Calculated properties

Compound & System & Theory & Remark & Result \\
\hline
In vacancy near the interface of pseudomorphic In₀.₅Ga₀.₅As on InP(001) & 8.1 Å into the In0.5Ga0.5As from interface 1, at a site bonded to 4 As & HSE06 & one site in one model; a metastable level; the defect moves or rebonds away from this site; this method missed its lab check & vertical level above valence band of In0.5Ga0.5As (charge +3 to +2) 0.58 eV; relaxation energy after the vertical transition (charge +3 to +2) 0.32 eV; vertical level above valence band of In0.5Ga0.5As (charge +2 to +3) -0.16 eV; relaxation energy after the vertical transition (charge +2 to +3) 0.42 eV; mass-weighted displacement ΔQ between the charge states (+3/+2) 8.2 amu^½ Å \\
In vacancy near where Al₂O₃ meets the cation-terminated (001) face of In₀.₅Ga₀.₅As & 9.3 Å into the In0.5Ga0.5As from interface 2, the lower cation-terminated (001) face of In0.5Ga0.5As against Al2O3, at a site bonded to 4 As & HSE06 & one site in one model; one charge is only metastable; the defect moves or rebonds away from this site; not converged with the cell's size; this method missed its lab check; includes rebonding & vertical level above valence band of In0.5Ga0.5As (charge 0 to +1) 0.23 eV; relaxation energy after the vertical transition (charge 0 to +1) 0.46 eV; mass-weighted displacement ΔQ between the charge states (+1/0) 8.4 amu^½ Å \\